| Formula | Symmetry | Theory | Remark | Formation energy referenced to the C2/m phases of SrLaAgSe3 and SrLaAgS3 [meV per atom] |
|---|---|---|---|---|
| Ag2La2Sr2SeS5 | Cm | PBEsol+D3(BJ) | doubtful: it includes the strain energy of another functional's geometry | 9.402 |